{"compound": "Ti5Mn7", "space_group": "P-3m1", "system": "(0001) surface", "method": "DFT (r2SCAN)", "work function φ [eV]": 3.34}
{"compound": "Ni4MgO8", "space_group": "R-3m, #166", "system": "(01-15) facet", "method": "r2SCAN+U", "remark": "may be polar", "surface energy per unit area [J/m²]": 1.14}
{"compound": "Ga15InGe8S8", "space_group": "C2, #5", "method": "r2SCANh", "atomic volume [A^3/atom]": 22.3}
{"compound": "PtBe7Zn8S16", "space_group": "P1, #1", "method": "DFT (r2SCAN)", "atomic volume [A^3/atom]": 17.3}
{"compound": "ZnTi3B4", "space_group": "P-6m2, #187", "method": "DFT (r2SCAN)", "ρ_calc [g cm⁻³]": 4.91, "decomposition energy ΔEd (compound minus competing phases) [meV/atom]": 66, "cohesive energy of the solid [eV atom⁻¹]": 5.88, "DOS(EF) [per eV per atom]": 0.29}
{"compound": "Ca3SrO4", "space_group": "Cmmm, #65", "method": "DD-r2SCANH with spin-orbit coupling", "theoretical bandgap energy [eV]": 6.43}
{"compound": "Ga3MnMg2", "space_group": "Cmcm, #63", "system": "(110) facet", "method": "DFT (r2SCAN)", "Ead (intact NH3, r2SCAN) [eV]": -0.89}
{"compound": "AlGaSb2", "space_group": "R3m, #160", "method": "r2SCAN+rVV10", "ΔHf [eV atom⁻¹]": -0.22}
{"compound": "Ir4LaB4", "space_group": "P4_2/n, #86", "method": "DFT (r2SCAN)", "ΔHf [eV atom⁻¹]": -0.64}
{"compound": "Mo3CsS3", "space_group": "P6_3/m, #176", "system": "(10-10) facet", "method": "DFT (r2SCAN)", "surface energy per unit area [J/m²]": 0.18}
{"compound": "Al7MnGd8O24", "space_group": "P-1, #2", "method": "DFT (r2SCAN)", "ρ_calc [g cm⁻³]": 7.43, "decomposition energy ΔEd (compound minus competing phases) [meV/atom]": 15, "cohesive energy of the solid [eV atom⁻¹]": 6.71}
{"compound": "Sr3(BO3)2", "space_group": "R-3c", "system": "interstitial H", "method": "derived from the study of a defect (r2SCAN, against HSE06's band edges), and from the study of self-trapping (r2SCAN, with the carrier's self-interaction removed)", "hole-to-proton replacement energy [eV]": -0.54}
{"compound": "Ni5Si2", "space_group": "Cccm", "system": "interstitial P", "method": "DFT (r2SCAN)", "remark": "with one Si atom pushed out of its site", "relaxation volume of one P interstitial [Å^3]": 12.1}
{"compound": "Pb3Th5", "space_group": "P6_3/mcm, #193", "system": "(0001) facet", "method": "DFT (r2SCAN)", "work function φ [eV]": 3.02}
{"compound": "K3S2H", "space_group": "P2_1/c, #14", "system": "(011) facet", "method": "r2SCAN+rVV10", "surface energy per unit area [J/m²]": 0.23}
{"compound": "Bi2TeS2", "space_group": "R3m, #160", "method": "r2SCANh", "net magnetization [μB per atom]": 0.00}
{"compound": "Rh4Ce4Si3", "space_group": "C2/c, #15", "method": "DFT (r2SCAN)", "mean formation energy of a set of vacancies [eV]": 1.47}
{"compound": "V2Ti3Ge3", "space_group": "P6_3/mcm, #193", "method": "DFT (r2SCAN)", "modulus of elasticity in shear [GPa]": 90, "Young's modulus [GPa]": 224}
{"compound": "Bi2CaTe4", "space_group": "R-3m, #166", "system": "(0001) facet", "method": "DFT (r2SCAN)", "surface energy per unit area [J/m²]": 0.04}
{"compound": "Ir2MnTa", "space_group": "I4/mmm, #139", "method": "DFT (r2SCAN)", "ΔHf [eV atom⁻¹]": -0.64}
{"compound": "CuBaF4", "space_group": "I4/mcm, #140", "method": "hybrid DFT (HSE06)", "theoretical bandgap energy [eV]": 5.43}
{"compound": "GdK3I6", "space_group": "P2_1/c, #14", "method": "hybrid DFT (HSE06)", "theoretical bandgap energy [eV]": 4.21}
{"compound": "InTi", "space_group": "P4/mmm, #123", "system": "(101) facet", "method": "DFT (r2SCAN)", "surface energy per unit area [J/m²]": 1.24}
{"compound": "La2AlGe2", "space_group": "Immm", "system": "(121) surface", "method": "r2SCAN+rVV10", "surface energy per unit area [J/m²]": 1.03}